First-principles data

crystal, space group, case, functional, remark, result
amorphous In-Ga-Zn oxide (In:Ga:Zn = 3:1:2), -, "O atom (bonded to 4 In; 3.05 Å from the defect) at interstitial H (charge -1; as H on metal; nearest metals Zn at 1.7 Å, In at 1.9 Å, Ga at 2.4 Å, Zn at 3.2 Å and In at 3.3 Å)", LAK on r2SCAN geometries, such values missed their lab check; a learned potential made the glass; usually not the lowest form at this charge, ¹⁷O C_Q 2.26 MHz
S substituting for Co at the coincidence interface of B20 CoSi(001) with Ta-terminated WC-type TaN(0001), -, "most stable site, one solute atom per 1.54 nm², matched at 8:21 surface cells, rotated by 0°, TaN strained by -0.5% and -1.5%", r²SCAN, "an idealized interface, with no sites tried inside the TaN; the host has moments that may be an artifact; the interface was relaxed in a higher electronic state", smallest S-Co spacing around the S solute 2.12 Å; smallest S-Si spacing around the S solute 2.19 Å; smallest S-Ta spacing around the S solute 2.32 Å; Bader charge of the S solute -1.42 e; Voronoi volume VV of solute S 12.9 Å3
"amorphous mixed oxide of indium, gallium and zinc in the atomic proportions 2:1:1", -, "O atom (bonded to 1 In, 1 Ga and 1 Zn; 2.51 Å from the defect) at interstitial H (charge -1; as a hydroxyl; nearest metals Zn at 2.3 Å, In at 2.6 Å, In at 2.7 Å, In at 3.0 Å and In at 3.0 Å)", r²SCAN, "such values missed their lab check; a learned potential made the glass; it may ionize in a larger cell; metals trap two of the electrons, and in HSE06 such forms are almost never as stable as charge +1", ¹⁷O C_Q 4.63 MHz; quadrupolar asymmetry parameter ηQ 0.21
an isolated pair of neutral Cu and Sn atoms, -, "lowest electronic state found, classical scattering by the repulsive part of the potential, by centre-of-mass energy", scalar-relativistic ωB97M-V, not checked against measurements, diffusion cross section at 100 eV 4.36 Å²; diffusion cross section at 300 eV 2.81 Å²; diffusion cross section at 1000 eV 1.52 Å²; diffusion cross section at 3000 eV 0.811 Å²
Cu (copper), "Fm-3m, cubic", "in uniaxial strain normal to (110), lateral lattice held", r²SCAN, past the first instability in r2SCAN, frequency of the softest non-translational phonon mode in a small supercell under 15% tensile strain (negative values denote imaginary modes) 0.29 THz; frequency of the softest non-translational phonon mode in a small supercell under 18% tensile strain (negative values denote imaginary modes) -0.86 THz; frequency of the softest non-translational phonon mode in a small supercell under 27% tensile strain (negative values denote imaginary modes) -1.18 THz
gas-phase dissociative electron attachment e⁻ + GaMe(SiMe3) → Ga(SiMe3) + CH3⁻, -, -, CCSD(T)//ωB97X-D3(BJ), not checked against measurements, 0 K thermochemical limit for the reaction 1.72 eV
"amorphous SiOC (9 at.% C, no H, modeled as Si42C10O64)", -, "reaction Si-C + H2O → Si-OH + H-C of one molecule with one Si-C bond, at one 1.98 Å bond picked for a low product, with the attacked Si bonded to 3 O and 1 C, and the leaving C to 4 Si at angles of 108°, 108° and 120° to the bond, with the molecule beside it, before it reacts", r2SCAN+rVV10, the glass is a bond-switching model; other bonds change too, Bader effective charge of the Si being attacked 3.10 e; Bader effective charge of the departing C atom -2.77 e; Bader charge q of the O from the incoming molecule -1.32 e; net Bader charge on the transferring H 0.65 e
Pca2₁ ZrO2, -, "(111) film at -1% biaxial strain, uniform polarization reversal with oxygen crossing the cation planes, through Pbcm", HSE06 on r2SCAN+rVV10 geometries, not checked against measurements, "energy barrier to polarisation reversal, ΔEb 157.8 meV per formula unit"